Computed values

Ba$_6$BiAs$_2$Br$_3$ in C2/m by r2SCAN+rVV10 → electric field gradient (EFG) V$_{zz}$ at bismuth nuclei 13.1 ×10²¹ V/m², η$_Q$(Bi) 0.26, magnitude of the Bi quadrupole coupling constant 134 MHz, highest Bi NQR frequency 22.2 MHz, electric field gradient (EFG) V$_{zz}$ at arsenic nuclei 3.21 ×10²¹ V/m², η$_Q$(As) 0.23
Sc$_4$Rh$_2$PtSn in R$\bar{3}$m by DFT-r2SCAN → electric field gradient (EFG) V$_{zz}$ at rhodium nuclei -0.09 ×10²¹ V/m², η$_Q$(Rh) 0.00, electric field gradient (EFG) V$_{zz}$ at tin nuclei -1.27 ×10²¹ V/m², η$_Q$(Sn) 0.00
Sc$_5$SbSe$_4$ in Immm by DFT-r2SCAN → electric field gradient (EFG) V$_{zz}$ at antimony nuclei -3.90 ×10²¹ V/m², η$_Q$(Sb) 0.27, magnitude of the Sb quadrupole coupling constant 51.2 MHz, highest Sb NQR frequency 15.2 MHz
Ba3SrNb2O9 in P63/m by DFT-r2SCAN → electric field gradient (EFG) V$_{zz}$ at strontium nuclei -5.26 ×10²¹ V/m², η$_Q$(Sr) 0.00, magnitude of the Sr quadrupole coupling constant 38.8 MHz, highest Sr NQR frequency 6.46 MHz, electric field gradient (EFG) V$_{zz}$ at niobium nuclei 5.94 ×10²¹ V/m², η$_Q$(Nb) 0.00
Gd3BiO4I4 in Amm2 by r2SCAN+rVV10 → electric field gradient (EFG) V$_{zz}$ at bismuth nuclei -10.9 ×10²¹ V/m², η$_Q$(Bi) 0.12, magnitude of the Bi quadrupole coupling constant 112 MHz, highest Bi NQR frequency 18.6 MHz
LaAgAl2Si in I4mm by DFT-r2SCAN → electric field gradient (EFG) V$_{zz}$ at lanthanum nuclei 5.29 ×10²¹ V/m², η$_Q$(La) 0.00, magnitude of the La quadrupole coupling constant 26.3 MHz, highest La NQR frequency 5.64 MHz, electric field gradient (EFG) V$_{zz}$ at silver nuclei -0.41 ×10²¹ V/m², η$_Q$(Ag) 0.00
BaBe$_2$(BO$_3$)F$_3$ in P6$_3$ by DFT-r2SCAN → electric field gradient (EFG) V$_{zz}$ at barium nuclei 20.6 ×10²¹ V/m², η$_Q$(Ba) 0.16, magnitude of the Ba quadrupole coupling constant 117 MHz, highest Ba NQR frequency 58.9 MHz
BaPt$_2$SnSb in P2$_1$/m by DFT-r2SCAN → electric field gradient (EFG) V$_{zz}$ at barium nuclei 3.14 ×10²¹ V/m², η$_Q$(Ba) 0.52, magnitude of the Ba quadrupole coupling constant 17.9 MHz, highest Ba NQR frequency 9.36 MHz, electric field gradient (EFG) V$_{zz}$ at tin nuclei -11.5 ×10²¹ V/m², η$_Q$(Sn) 0.22
Sr$_2$MnPt$_3$Ga$_4$ in P$\bar{4}$m2 by DFT-r2SCAN → electric field gradient (EFG) V$_{zz}$ at strontium nuclei 3.09 ×10²¹ V/m², η$_Q$(Sr) 0.09, magnitude of the Sr quadrupole coupling constant 22.8 MHz, highest Sr NQR frequency 3.79 MHz, electric field gradient (EFG) V$_{zz}$ at manganese nuclei 1.52 ×10²¹ V/m², η$_Q$(Mn) 0.34
Ca$_2$LaZn$_2$Si$_2$ in R$\bar{3}$m by r2SCAN+rVV10 → electric field gradient (EFG) V$_{zz}$ at calcium nuclei -0.17 ×10²¹ V/m², η$_Q$(Ca) 0.00, magnitude of the Ca quadrupole coupling constant 0.166 MHz, highest Ca NQR frequency 0.036 MHz, electric field gradient (EFG) V$_{zz}$ at lanthanum nuclei 2.46 ×10²¹ V/m², η$_Q$(La) 0.00
LaAlGe in P63/mmc by DFT-r2SCAN → electric field gradient (EFG) V$_{zz}$ at lanthanum nuclei 3.57 ×10²¹ V/m², η$_Q$(La) 0.00, magnitude of the La quadrupole coupling constant 17.8 MHz, highest La NQR frequency 3.81 MHz, electric field gradient (EFG) V$_{zz}$ at aluminum nuclei -0.97 ×10²¹ V/m², η$_Q$(Al) 0.00
TlMnHfS$_3$ in Cmcm by DFT-r2SCAN → electric field gradient (EFG) V$_{zz}$ at thallium nuclei -5.28 ×10²¹ V/m², η$_Q$(Tl) 0.11, electric field gradient (EFG) V$_{zz}$ at manganese nuclei -5.14 ×10²¹ V/m², η$_Q$(Mn) 0.12, magnitude of the Mn quadrupole coupling constant 41.0 MHz, highest Mn NQR frequency 12.3 MHz
TiGeSe6 in C2/m by r2SCAN+rVV10 → electric field gradient (EFG) V$_{zz}$ at titanium nuclei -2.71 ×10²¹ V/m², η$_Q$(Ti) 0.16, magnitude of the Ti quadrupole coupling constant 16.2 MHz, highest Ti NQR frequency 3.46 MHz, electric field gradient (EFG) V$_{zz}$ at germanium nuclei -12.7 ×10²¹ V/m², η$_Q$(Ge) 0.28
ScHfCo2Al4 in Amm2 by DFT-r2SCAN → electric field gradient (EFG) V$_{zz}$ at scandium nuclei -3.95 ×10²¹ V/m², η$_Q$(Sc) 0.54, magnitude of the Sc quadrupole coupling constant 21.0 MHz, highest Sc NQR frequency 4.37 MHz, electric field gradient (EFG) V$_{zz}$ at hafnium nuclei -25.6 ×10²¹ V/m², η$_Q$(Hf) 0.59
HfTi$_3$In$_2$C$_2$ in P3m1 by DFT-r2SCAN → electric field gradient (EFG) V$_{zz}$ at hafnium nuclei 15.0 ×10²¹ V/m², η$_Q$(Hf) 0.00, magnitude of the Hf quadrupole coupling constant 1225 MHz, highest Hf NQR frequency 263 MHz
Pd$_7$ZnSb$_2$As$_2$ in I4/mmm by DFT-r2SCAN → electric field gradient (EFG) V$_{zz}$ at zinc nuclei 0.37 ×10²¹ V/m², η$_Q$(Zn) 0.00, magnitude of the Zn quadrupole coupling constant 1.11 MHz, highest Zn NQR frequency 0.332 MHz, electric field gradient (EFG) V$_{zz}$ at antimony nuclei -6.86 ×10²¹ V/m², η$_Q$(Sb) 0.00